Computed values

amorphous SiO2 with 4.1 OH per nm², reaction O-H* + SiH(NMe2)3 → O-SiH(NMe2)2* + HNMe2 (SiH(NMe2)3 = tris(dimethylamino)silane) at a full inhibitor layer of (dimethylamino)trimethylsilane (bound by SiMe3(NMe2) + H* → SiC3H9* + C2H7N; 2.8 per nm²), less one molecule per cell,, 1.45 nm² cell by ωB97M-V//r2SCAN+rVV10 (remark: not checked against measurements; one patch of a glass that a learned potential made; the slab has a lower form) => overall reaction energy, separated reactants to separated products -0.97 eV
cubic indium monophosphide (F-43m, no. 216), Si on In's site at the P core of the 30° Shockley partial, Burgers vector 1/6⟨112⟩, line along ⟨110⟩, glide plane (111), core structure: glide set, with its core atoms paired along the line, one defect per 16.7 Å of line by r²SCAN => nearest-neighbour distance of Si in the bulk, charge state +1 2.31 Å, Löwdin charge of Si in the bulk, charge state +1 0.48 e
HfF4 on clean TiN(100), coverage 0.86 per nm², intact by r2SCAN+rVV10 => closest bonding distance of adsorbate F to surface Ti 2.22 Å, closest bonding distance of adsorbate Hf to surface N 1.96 Å, largest Hf-F bond length change, adsorbed minus free molecule 0.128 Å
amorphous Ga-Zn mixed oxide with a molar Ga-to-Zn ratio of 1:2, O atom (bonded to 2 Ga and 1 Zn at 1.84 to 1.96 Å), defect-free, quenched sample 1 by r2SCAN with semicore states (remark: such values missed their lab check; a learned potential made the glass) => ¹⁷O quadrupole coupling C_Q (eQV_zz/h) 4.78 MHz
Zr5Sn4 (P63/mcm), r2SCAN structure by PBEsol + Boltzmann transport with a constant mean free path (remark: the same calculation in r2SCAN missed its lab check; so anisotropic that a polycrystal's value can lie far from the mean) => apparent carrier concentration from the magnitude of the mean Hall coefficient at 295 K 1.71 ×10²² cm⁻³, μH/λ at 295 K (mean free path λ in nm) 1.53 cm² V⁻¹ s⁻¹
Sc substituting for Al paired with O substituting for N at the 180° domain wall on (10-10) in wurtzite AlN, the zigzag inversion boundary IDB*, charge +1, defect at (0.333, 0.667, 0) and (-0.333, 0.333, 0) of the non-polar parent's cell, one defect per 185 Å² of wall, wall moving held flat by r2SCAN on r2SCAN+rVV10 geometries (remark: not checked against measurements; the path didn't fully converge; uncorrected for its images' field, which can attract the wall) => maximum cumulative energy rise as the domain wall passes the defect, easier direction 6.237 eV, overall migration barrier of the domain wall past the defect in the harder direction 6.246 eV
Al(CH3)2Cl* + TiI4* → Al(CH3)2ClI* + TiI3* on Al3Ti(110) (Al termination) by RPBE//rev-vdW-DF2 (remark: this method puts whole depositions too far uphill; an adsorbate has partly split) => reaction energy E_rxn, non-interacting separate adsorbates -0.39 eV
graphite(0001), one impact of a neutral 5 eV Ar atom, incident at 60° from the normal, on a line that passes 1.62 Å from C at the top and 0.99 Å from C at the top, slab at 0 K, at the moment of the greatest force on the projectile by r2SCAN molecular dynamics (remark: the total energy wasn't well conserved; one trajectory, not a mean) => kinetic energy E_kin of the bombarding particle 3.77 eV
c-diindium trioxide, Sc(In), charge +1, spin 1/2, on the In site with 6 O at a mean 2.19 Å, about C1 symmetry, nucleus: O with 4 In at 2.12 to 2.30 Å, 2.74 Å from the atom with the most spin by HSE06 => p-orbital spin population in the atom's PAW sphere 0.087 electrons
pristine aluminum (111) substrate, Si atom (in Cl3Si; bonded to 3 Cl, and to Al of the surface) of reacted SiCl4 (split into Cl3Si (on Al) and Cl (on Al)), coverage 0.91 per nm² by PBEsol ΔSCF on r2SCAN+rVV10 geometries (remark: not checked against measurements; other products may be lower) => XPS chemical shift of Si 2p3/2 vs. Si bonded to 4 Cl in SiCl4(g) (adsorbate-free surface work function added) -4.24 eV
diamond cubic elemental silicon, Ti(Si), charge -1, spin 1/2, about D2d symmetry, nucleus: Si with 4 Si at 2.35 to 2.36 Å, 5.95 Å from the atom with the most spin, mean of 4 alike by HSE06 (remark: sensitive to the k-mesh; the isotropic part lacks core polarization) => isotropic HFCC of ²⁹Si 1.73 MHz, silicon-29 dipolar hyperfine coupling constant (A∥ − A_iso)/2 0.16 MHz
hydroxylated monoclinic HfO2(-111), with 2.3 terminal OH and 2.3 bridging OH per nm², O atom (in C5H6HfO; bonded to H and Hf, and to Hf of the surface) of the adsorbed product of the step (O)2Hf(C5H5)(NMe2)* + H2O → (O)2Hf(C5H5)(OH)* + HNMe2 (earlier: HfCp(NMe2)3 binds at O-H and loses NMe2 as HNMe2, then the grafted group loses NMe2 as HNMe2 to another O-H), coverage 0.76 per nm² by HSE06 ΔSCF on r2SCAN+rVV10 geometries (remark: its lab check passed, but had no case like this; the product may have lower forms) => O 1s core-level binding energy (CLBE, from the surface's pre-adsorption vacuum level, aligned to one measured peak) 536.54 eV, XPS chemical shift of O 1s from the substrate component 1.34 eV
amorphous In-Ga oxide (In:Ga = 2:1), O atom (neighbours Ga at 1.88 Å (which has 5 O), In at 2.05 Å (6 O), In at 2.18 Å (6 O); 2.75 Å from the defect) at interstitial H (charge -1; as H on metal; nearest metals Ga at 1.5 Å, Ga at 2.6 Å, Ga at 2.9 Å, In at 2.9 Å and In at 3.3 Å) by LAK ΔSCF on r2SCAN geometries (remark: not checked against measurements; a learned potential made the glass; usually not the lowest form at this charge; includes a lasting rearrangement of the glass; without the cell's charged background, about 0.2 eV higher per unit of positive charge) => O 1s XPS binding energy shift vs. the mean over O atoms in the defect-free film -0.90 eV
Ti + Ba system (two neutral atoms in free space), lowest electronic state found, relative to the separate atoms by scalar-relativistic r2SCAN (remark: not checked against measurements; r2SCAN's free Ti atom has a configuration that isn't the lowest in CCSD(T)) => E_int at R = 1.6 Å 15.09 eV, E_int at R = 1.8 Å 6.096 eV, E_int at R = 2 Å 2.061 eV, E_int at R = 2.2 Å 0.131 eV, E_int at R = 2.4 Å -0.692 eV, E_int at R = 2.6 Å -1.032 eV
Ta in place of one Si atom in the top plane of the Ru/Si-terminated CsCl-type RuSi(110) surface by rev-vdW-DF2 => perpendicular height of tantalum measured from the outermost atoms of the clean surface 0.06 Å, off-center displacement of Ta 0.06 Å, Ta–Ru NN distance 2.64 Å, Ta–Si NN distance 2.86 Å, Bader charge on Ta 1.18 e, maximum host-atom displacement 0.14 Å
Ga2O3 (amorphous), Ga atom (bonded to 5 O; 2.42 Å from the defect) at an O vacancy (charge +2; the missing O was bonded to 3 Ga; nearest metals Ga at 2.3 Å, Ga at 2.4 Å, Ga at 2.7 Å, Ga at 3.0 Å and Ga at 3.3 Å) by HSE06 on r2SCAN geometries (remark: such values missed their lab check; a learned potential made the glass; the sign means little, as η is near 1) => ⁷¹Ga quadrupole coupling C_Q (eQV_zz/h) 17.1 MHz